Simulation summary

scheelite lithium yttrium fluoride (001) (d_slab = 5.3 Å) was studied in r²SCAN, where its electron affinity equals 1.44 eV. GaAl3As3Sb [P3m1] was studied in GGA-PBEsol, where its shear modulus (Hill average) equals 35.24 GPa, its Young's modulus (Hill average) equals 89.55 GPa, its elastic constant C11 equals 116.5 GPa, its elastic constant C12 equals 43.30 GPa, its elastic constant C13 equals 31.92 GPa and its elastic constant C33 equals 138.6 GPa. Within GGA-PBEsol, HfNi2Si2 [P4/nmm] is found to have a density of states within about 0.4 eV of the Fermi level of 0.454 states/eV per atom. Sc2InSe [R-3m] was studied in GGA-PBEsol, where its volume equals 21.7 Å³ per atom. A Cl substitutional on Te in MgPd7As2Te2 [I4/mmm] (1 in every 4 substituted) was studied in PET-MAD-S 1.6 (machine-learned potential), where its substitution energy equals -0.04 eV. Within PET-OMat-S (machine-learned potential), the (001) surface of Ru5PdGa6 [Immm] (19.1 Å film) is found to have a surface energy of 1.56 J/m². HfZrPd4In2 (11-20) [P-6m2] (d_slab = 11.2 Å) was studied in SOGGA, where its work function equals 4.35 eV. Within LDA, the (010) surface of indium sesquioxide (In2O3) [Pbcn] (d_slab = 5.5 Å) (remark: doubtful: it includes the strain energy of another functional's geometry) is found to have a surface energy of 1.54 J/m². Within r²SCAN+D3(BJ)-ATM, Sc3GeN2 [P63/mmc] is found to have a density of states within about 0.4 eV of the Fermi level of 0.218 states/eV per atom. Within SevenNet-l3i5 (machine-learned potential), Ti2VO4 [Fdd2] (remark: doubtful: it relaxed to a cell whose proportions differ from the given one's by over 8%; without LO-TO splitting) is found to have a highest zone-center phonon frequency of 495 cm⁻¹. Within HSE06, a neutral Rh antisite on the Nb site in TaNbMoRh [F-43m] (32-site supercell, all Δμ = 0 relative to the elemental phases) (remark: doubtful: it includes the strain energy of another functional's geometry) is found to have a formation energy of -0.25 eV. Within HSE06, Pd4Pt4In [I4/mmm] is found to have a density of states within about 0.4 eV of the Fermi level of 0.662 states/eV per atom and an energy of mixing from Pt8In and Pd8In in the I4/mmm structure of -27.54 meV/atom. MnZn2N3 (100) [Cmc21] (d_slab = 4.7 Å) was studied in r²SCAN+rVV10 (remark: not the ground state), where its largest spin moment on one atom equals 1.727 μB. Within r²SCAN, a neutral Si vacancy (site 2 of 7) in Si7C4Ge3 [P1] (28-atom supercell) is found to have a density of states within about 0.4 eV of the Fermi level of 0.195 states/eV per atom. SrMgCu2Zn2 [P-3m1] was studied in HSE06 (remark: doubtful: it includes the strain energy of another functional's geometry), where its formation energy equals -0.15 eV per atom. Within GGA-PBEsol, a F substitutional on O (site 4 of 8) in HfTiGe2O8 [Cm] (1 in every 24 substituted) is found to have a substitution energy of 0.35 eV. Within HSE06, TiV3 (001) [Cmcm] (d_slab = 8.4 Å) is found to have a work function of 4.61 eV. Within GGA-PBEsol, PdNiF2 [R-3m] is found to have a density of states within about 0.2 eV of the Fermi level of 0.740 states/eV per atom, a mean Fermi velocity of 2.088 10⁵ m/s, a spin polarisation near the Fermi level of 14.23 %, a shear modulus (Hill average) of 17.75 GPa, a Young's modulus (Hill average) of 47.88 GPa and an elastic constant C11 of 101.6 GPa. CsKCd2P2 (11-20) [P-3m1] (d_slab = 8.8 Å) was studied in HLE17, where its electron affinity equals 2.83 eV. HfTiSi [Pnma] was studied in GGA-PBEsol, where its formation energy equals -0.76 eV per atom. La2Pd4InAl (10-10) [P-3m1] (d_slab = 7.8 Å) was studied in MS1 (remark: doubtful: it includes the strain energy of another functional's geometry), where its surface energy equals 1.35 J/m². Within optPBE-vdW, a Sb substitutional on Se (site 7 of 7) in Cd4Zn4Se7Te [P3m1] (Sb doping level: 4.76%) (remark: doubtful) is found to have a net spin moment of the cell of 0.112 μB and a largest spin moment on one atom of 0.022 μB. Within r²SCAN, a neutral As antisite on the Ga site in InGaAl4As6 [P3m1] (48-atom supercell) is found to have a mean outward shift of the defect site's first shell of neighbours of 0.124 Å and a largest shift of a host atom of 0.125 Å. W8Cr (100) [I4/mmm] (d_slab = 9.4 Å) was studied in HSE06, where its calculated band gap equals 0.00 eV.